Computed values

| compound | symmetry | system | functional | result |
|---|---|---|---|---|
| BaSrMgP2 | Cm | - | DD-r2SCANH | computed E<sub>g</sub> 2.10 eV |
| trigonal magnesium cadmium oxide Mg<sub>2</sub>CdO<sub>3</sub> | P-3m1 | (10-10) biaxial strain, ε = -0.8% | GLLB-SC | computed smallest direct gap 4.296 eV |
| orthorhombic scandium gallium telluride ScGaTe<sub>3</sub> | Cmc2<sub>1</sub> | - | optB88-vdW | volume per atom 32.2 Å3/atom |
| CdZn3Se3Te | Cm | -1.5% uniaxial strain along [001] | HSE | computed E<sub>g</sub> 1.35 eV |